Compound & Symmetry & Case & Functional & Remark & Result \\
\hline
HfNb2 & P-3m1, No. 164 & Mn incorporated on the Hf sublattice (Mn_Hf), 25% Mn & PBE & - & density of states within about 0.4 eV of the Fermi level 1.301 states/eV per atom \\
Si4GeC3 & P-43m & - & r2SCAN & doubtful & density of states within about 0.4 eV of the Fermi level 0.080 states/eV per atom \\
hcp Zn & P63/mmc & - & AM05 & - & density of states within about 0.4 eV of the Fermi level 0.211 states/eV per atom \\
pyrite-type OsS2 & Pa-3 & Cl substituting for S, 1 in 32 & PBE & doubtful: the average over energy may be far from the value at the Fermi level itself, and can even change the other way & density of states within about 0.4 eV of the Fermi level 0.056 states/eV per atom \\
OsO2 & P42/mnm & Bi substituting for Os, 1 in 8 & SCAN & - & density of states within about 0.4 eV of the Fermi level 0.425 states/eV per atom \\
LiSb & P4/mmm, No. 123 & Au incorporated on the Li sublattice (Au_Li), 1 in 16 & LDA & doubtful & density of states within about 0.4 eV of the Fermi level 0.358 states/eV per atom \\
GaSn & I-4m2 & Zn substituting for Sn, 1 in 16 & PBE & - & density of states within about 0.4 eV of the Fermi level 0.547 states/eV per atom \\
NbSiC2 & P-4m2, No. 115 & - & PBEsol & doubtful & density of states within about 0.4 eV of the Fermi level 0.571 states/eV per atom \\
RhTe & P63/mmc & neutral Rh-on-Te antisite, 32-atom cell & PBEsol & - & density of states within about 0.4 eV of the Fermi level 0.693 states/eV per atom \\
α-SnO & P4/nmm & neutral Sn vacancy, 32-atom cell & rev-vdW-DF2 & - & density of states within about 0.4 eV of the Fermi level 0.133 states/eV per atom \\
TaC & P6_3/mmc, No. 194 & neutral Ta interstitial (Ta_i), 32-atom cell & PBE & - & density of states within about 0.4 eV of the Fermi level 0.380 states/eV per atom \\
Si3CGe2 & Cm, No. 8 & As incorporated on the Ge sublattice (As_Ge) (site 4 of 4), 12.5% As & r²SCAN+SOC & - & density of states within about 0.4 eV of the Fermi level 0.116 states/eV per atom \\
RuPd4AlI2 & I4/mmm, No. 139 & neutral Al vacancy (V_Al), 32-atom cell & PBE+D3(BJ) & - & density of states within about 0.4 eV of the Fermi level 0.881 states/eV per atom \\
TiNbC2 & R-3m & neutral Ti-on-Nb antisite, 28-atom cell & WC & - & density of states within about 0.4 eV of the Fermi level 0.304 states/eV per atom \\
Hf5C2N3 & C2/m, No. 12 & S incorporated on the C sublattice (S_C), 1 in 6 & r2SCAN & - & density of states within about 0.4 eV of the Fermi level 0.246 states/eV per atom \\
AgZn2 & P6_3/mmc, No. 194 & Ga incorporated on the Zn sublattice (Ga_Zn) (6-fold site), 12.5% Ga & r2SCAN & doubtful: the k-mesh, or the interpolation on it, may be too coarse & density of states within about 0.4 eV of the Fermi level 0.178 states/eV per atom \\
Sn3Ge5 & Pm, No. 6 & - & LDA & - & density of states within about 0.4 eV of the Fermi level 0.092 states/eV per atom \\
FeNiB2 & Amm2, No. 38 & neutral B vacancy (V_B) (site 2 of 2), 24-atom cell & PBEsol & - & density of states within about 0.4 eV of the Fermi level 0.492 states/eV per atom; spin polarisation near the Fermi level -13.38 %; net spin moment of the cell 4.54 μB; largest spin moment on one atom 1.061 μB \\
BiSb3Te6 & Cm, No. 8 & - & revPBE & - & density of states within about 0.4 eV of the Fermi level 0.091 states/eV per atom \\
D023 HfAl3 & I4/mmm, No. 139 & Sc incorporated on the Hf sublattice (Sc_Hf), 1 in 10 & r2SCAN & - & density of states within about 0.4 eV of the Fermi level 0.261 states/eV per atom \\
Hf3Zr4ON6 & P1, No. 1 & far pair & PBEsol & - & density of states within about 0.4 eV of the Fermi level 0.317 states/eV per atom \\
Cs4Au7Sn2 & R-3m, No. 166 & - & LAK & - & density of states within about 0.4 eV of the Fermi level 0.260 states/eV per atom \\
NaPt3B & P6/mmm, No. 191 & neutral B vacancy (V_B), 30-atom cell & PBEsol & - & density of states within about 0.4 eV of the Fermi level 0.355 states/eV per atom \\
PtCoNi2Si4 & Pm, No. 6 & - & rSCAN & - & density of states within about 0.4 eV of the Fermi level 0.269 states/eV per atom \\
TiMoS4 & P-6m2, No. 187 & Se incorporated on the S sublattice (Se_S) (next to 3 Mo), 1 in 16 & PBE+D3(BJ) & - & density of states within about 0.4 eV of the Fermi level 0.243 states/eV per atom \\
Hf5Al2C3 & R-3m, No. 166 & - & PW91 & - & density of states within about 0.4 eV of the Fermi level 0.290 states/eV per atom \\
Ta3W3N4 & P4mm & O substituting for N (site 4 of 4), 25% O & SCAN & - & density of states within about 0.4 eV of the Fermi level 0.298 states/eV per atom \\
CoPdNi & P3m1, No. 156 & - & PBE & - & density of states within about 0.4 eV of the Fermi level 1.174 states/eV per atom; spin polarisation near the Fermi level -65.98 %; largest spin moment on one atom 1.862 μB \\
V2MoRu & Fm-3m & - & WC & - & density of states within about 0.4 eV of the Fermi level 0.660 states/eV per atom \\
ZrTi3Si8 & C222, No. 21 & neutral Si-on-Ti antisite defect (Si_Ti) (site 1 of 2), 24-atom cell & LDA & - & density of states within about 0.4 eV of the Fermi level 0.380 states/eV per atom \\
Mg17InAl3Sn3 & C2, No. 5 & - & PBE & - & density of states within about 0.4 eV of the Fermi level 0.426 states/eV per atom \\
Pt3NiAl6 & P3m1 & Hg substituting for Al (site 1 of 6), 16.7% Hg & PBE & - & density of states within about 0.4 eV of the Fermi level 0.298 states/eV per atom \\